{"formula": "orthorhombic InPS2Zn2", "sg": "#29", "case": "temperature: 300", "xc": "Boltzmann equation in r²SCAN+rVV10", "average lattice thermal conductivity at 300 K (r2SCAN+rVV10) [W m⁻¹ K⁻¹]": 18.8, "lattice contribution to the thermal conductivity along the least conducting axis at 300 K, calculated by solving the BTE with the r²SCAN functional [W m⁻¹ K⁻¹]": 17.62, "anisotropy factor κ_lat(max)/κ_lat(min) at T = 300 K from the BTE with the r2SCAN meta-GGA": 1.19, "mean relative phonon linewidth at 300 K (BTE, r2SCAN) [%]": 1.50, "Wigner coherence term as a fraction of the total lattice thermal conductivity at 300 K (r2SCAN, Boltzmann transport) [%]": 1.00}
{"formula": "tetragonal BeS3Si", "sg": "#122", "case": "temperature: 300", "xc": "Boltzmann equation in r²SCAN+rVV10", "average lattice thermal conductivity at 300 K (r2SCAN+rVV10) [W m⁻¹ K⁻¹]": 19.3, "lattice contribution to the thermal conductivity along the least conducting axis at 300 K, calculated by solving the BTE with the r²SCAN functional [W m⁻¹ K⁻¹]": 19.25, "anisotropy factor κ_lat(max)/κ_lat(min) at T = 300 K from the BTE with the r2SCAN meta-GGA": 1.00, "mean relative phonon linewidth at 300 K (BTE, r2SCAN) [%]": 0.48, "Wigner coherence term as a fraction of the total lattice thermal conductivity at 300 K (r2SCAN, Boltzmann transport) [%]": 1.68}
{"formula": "tetragonal Ga2N4SiZn", "sg": "#121", "case": "temperature: 300", "xc": "Boltzmann equation in r²SCAN+rVV10", "average lattice thermal conductivity at 300 K (r2SCAN+rVV10) [W m⁻¹ K⁻¹]": 79.0, "lattice contribution to the thermal conductivity along the least conducting axis at 300 K, calculated by solving the BTE with the r²SCAN functional [W m⁻¹ K⁻¹]": 78.55, "anisotropy factor κ_lat(max)/κ_lat(min) at T = 300 K from the BTE with the r2SCAN meta-GGA": 1.01, "mean relative phonon linewidth at 300 K (BTE, r2SCAN) [%]": 0.48, "Wigner coherence term as a fraction of the total lattice thermal conductivity at 300 K (r2SCAN, Boltzmann transport) [%]": 0.18}
{"formula": "Cs2CdSnTe4", "sg": "Fddd", "case": "temperature: 300", "xc": "Boltzmann equation in r²SCAN+rVV10", "average lattice thermal conductivity at 300 K (r2SCAN+rVV10) [W m⁻¹ K⁻¹]": 0.34, "lattice contribution to the thermal conductivity along the least conducting axis at 300 K, calculated by solving the BTE with the r²SCAN functional [W m⁻¹ K⁻¹]": 0.26, "anisotropy factor κ_lat(max)/κ_lat(min) at T = 300 K from the BTE with the r2SCAN meta-GGA": 1.95, "mean relative phonon linewidth at 300 K (BTE, r2SCAN) [%]": 4.33, "Wigner coherence term as a fraction of the total lattice thermal conductivity at 300 K (r2SCAN, Boltzmann transport) [%]": 25.12}